First-principles data

When Ge3Si3N8 in P-6 ((0001) plane strained biaxially by +2%, remaining dimensions unchanged) is calculated with PBEsol, the energy relative to the unstrained cell is 13.77 meV/atom and the mean in-plane stress, positive in tension is 9.467 GPa.
We ran rev-vdW-DF2 on PbZnO2 in P4mm (+1.6% [110] uniaxial strain, lateral dimensions fixed) and found that its energy relative to the unstrained cell is 2.198 meV/atom and its uniaxial stress, positive in tension is 2.977 GPa.
When HfZr3O8 in Pmm2 (+0.75% axial strain in the [100] direction) is calculated with PBEsol, the energy relative to the unstrained cell is 0.415 meV/atom and the uniaxial stress, positive in tension is 1.772 GPa.
We ran PET-MAD-S 1.6 (machine-learned potential) on Li2AgHF2 in P-3m1 (-3% biaxial strain in the (0001) plane) and found that its energy relative to the unstrained cell is 8.042 meV/atom and its mean in-plane stress, positive in tension is -4.611 GPa.
We ran SevenNet-0 (machine-learned potential) on Ti2PbSrO6 in I-42m (ε_biax = +0.75% in the (110) plane) and found that its energy relative to the unstrained cell is -5.057 meV/atom and its mean in-plane stress, positive in tension is -0.398 GPa.
When SnGe3 in P3m1 (ε_biax = +1.6% in the (0001) plane) is calculated with GFN1-xTB (tight binding), the energy relative to the unstrained cell is 4.834 meV/atom and the mean in-plane stress, positive in tension is 1.829 GPa.
When InGaAlN3 in P3m1 (+1.5% biaxial strain in the (11-20) plane) is calculated with PET-OMat-S (machine-learned potential), the energy relative to the unstrained cell is 6.159 meV/atom and the mean in-plane stress, positive in tension is 6.159 GPa.
When CrTi2N3 in P-3m1 (+4.5% [0001] uniaxial strain, lateral dimensions fixed) is calculated with SevenNet-0 (machine-learned potential), the energy relative to the unstrained cell is 15.21 meV/atom and the uniaxial stress, positive in tension is 10.78 GPa.
We ran r²SCAN+rVV10 on AlInP2 in P-4m2 (-1% axial strain in the [001] direction) and found that its energy relative to the unstrained cell is 0.487 meV/atom and its uniaxial stress, positive in tension is -0.703 GPa.
We ran PBE on ZnMg3O4 in Pm-3m (ε_biax = +2% in the (001) plane) and found that its energy relative to the unstrained cell is 5.959 meV/atom and its mean in-plane stress, positive in tension is 4.897 GPa.
We ran GFN1-xTB (tight binding) on Sn3Ge5 in P3m1 (+1% uniaxial strain along [1-100]) and found that its energy relative to the unstrained cell is 0.508 meV/atom and its uniaxial stress, positive in tension is 0.618 GPa.
When MoV4Ti in F-43m (+0.8% axial strain in the [001] direction) is calculated with CHGNet 0.3.0 (machine-learned potential), the energy relative to the unstrained cell is 0.247 meV/atom and the uniaxial stress, positive in tension is 0.688 GPa.
We ran MACE-MPA-0 (machine-learned potential) on AlBiFe2O6 in R3 (+1.5% uniaxial strain along [0001], other dimensions held) and found that its energy relative to the unstrained cell is 1.770 meV/atom and its uniaxial stress, positive in tension is 3.211 GPa.
We ran GFN1-xTB (tight binding) on wurtzite InP (+3.6% [0001] uniaxial strain, lateral dimensions fixed) and found that its energy relative to the unstrained cell is 12.81 meV/atom and its uniaxial stress, positive in tension is 4.209 GPa.
We ran r2SCAN on Pb6SeTe5 in P-3m1 (+1% axial strain in the [11-20] direction) and found that its energy relative to the unstrained cell is 0.515 meV/atom and its uniaxial stress, positive in tension is 0.495 GPa.
We ran EAM (force field) on Ni3Fe5 in C222 (ε_biax = +2% in the (001) plane) (remark: doubtful: it relaxed to a cell whose proportions differ from the given one's by over 8%) and found that its energy relative to the unstrained cell is 14.12 meV/atom and its mean in-plane stress, positive in tension is 9.507 GPa.
We ran PET-MAD-S 1.6 (machine-learned potential) on a 2D sheet of GeSb2S4 (biaxial in-plane strain ε = -0.5%) and found that its energy relative to the unstrained cell is 0.262 meV/atom and its mean in-plane stress, positive in tension is -0.467 N/m.
When ZrHfCl8 in P2 (ε_biax = -1% in the (100) plane) is calculated with PBE+D3(BJ), the energy relative to the unstrained cell is 0.878 meV/atom and the mean in-plane stress, positive in tension is -0.238 GPa.
We ran PET-OMat-S (machine-learned potential) on CrS2 in Fd-3m (ε_biax = +3% in the (001) plane) and found that its energy relative to the unstrained cell is 4.080 meV/atom and its mean in-plane stress, positive in tension is 0.933 GPa.
We ran MACE-MPA-0 (machine-learned potential) on Ti2ZrPb3O9 in P4mm (+1.6% axial strain in the [001] direction) and found that its energy relative to the unstrained cell is 0.294 meV/atom and its uniaxial stress, positive in tension is 0.409 GPa.
When a sheet of Mg2Cd2I5Cl3 (+4% biaxial strain in its plane) is calculated with MACE-MPA-0 (machine-learned potential), the energy relative to the unstrained cell is 13.88 meV/atom and the mean in-plane stress, positive in tension is 0.937 N/m.
We ran GFN1-xTB (tight binding) on In5P4Sb in I-4m2 (+1% axial strain in the [100] direction) and found that its energy relative to the unstrained cell is 0.498 meV/atom and its uniaxial stress, positive in tension is 0.591 GPa.
We ran PET-OMAD-S (machine-learned potential) on Pb4PtRh in I422 (applied [001]–[110] shear of +2.25%) and found that its energy relative to the unstrained cell is 0.628 meV/atom and its shear stress is 0.406 GPa.
We ran GFN1-xTB (tight binding) on Ti6HfC7 in R-3m ((0001) plane strained biaxially by -4.5%, remaining dimensions unchanged) and found that its energy relative to the unstrained cell is 86.74 meV/atom and its mean in-plane stress, positive in tension is -34.52 GPa.